| Formula | Space group | System | Theory | Result |
|---|---|---|---|---|
| AlZnZr2 | I4/mmm, tetragonal | - | PET-MAD-S 1.6 (machine-learned potential) | lowest optical phonon at the zone centre (negative if imaginary) 146.5 cm⁻¹ |
| Ga2SiS | I-42d | - | PET-OMAD-S+D3(BJ) (machine-learned potential) | lowest optical phonon at the zone centre (negative if imaginary) 71.78 cm⁻¹; mean lattice thermal conductivity at 300 K 15.83 W/(m K); lattice thermal conductivity across the c axis at 300 K 15.98 W/(m K); lattice thermal conductivity along the c axis at 300 K 15.51 W/(m K); mean lattice thermal conductivity at 300 K with a single isotope of each element 16.17 W/(m K) |
| CrF6Y | R-3, rhombohedral | -4.5% biaxial strain in the (0001) plane, other dimensions held | PBE0 | lowest optical phonon at the zone centre (negative if imaginary) 82.23 cm⁻¹ |
| CuGaNi2 | P4/mmm, tetragonal | +6.75% shear strain between [110] and [001] | PET-OMat-S (machine-learned potential) | lowest optical phonon at the zone centre (negative if imaginary) 147.6 cm⁻¹ |
| Bi2GeO5 | Cmc21, orthorhombic | +3% biaxial strain in the (001) plane, other dimensions held | GGA-PBEsol | lowest optical phonon at the zone centre (negative if imaginary) 40.13 cm⁻¹; mean electronic relative permittivity 5.286; long-wavelength refractive index (mean over directions) 2.299 |
| NaSrScF6 | P312 | - | PET-MAD-S 1.6 (machine-learned potential) | lowest optical phonon at the zone centre (negative if imaginary) 66.32 cm⁻¹ |
| Cd2Hg2S3Se | P3m1, trigonal | - | GGA-PBEsol | lowest optical phonon at the zone centre (negative if imaginary) 22.47 cm⁻¹; mean lattice thermal conductivity at 300 K 2.105 W/(m K); lattice thermal conductivity across the c axis at 300 K 2.287 W/(m K); lattice thermal conductivity along the c axis at 300 K 1.741 W/(m K); mean lattice thermal conductivity at 300 K with a single isotope of each element 2.127 W/(m K) |
| Mg4CdZnSe6 | P2/m | - | PET-MAD-S 1.6 (machine-learned potential) | lowest optical phonon at the zone centre (negative if imaginary) 42.38 cm⁻¹ |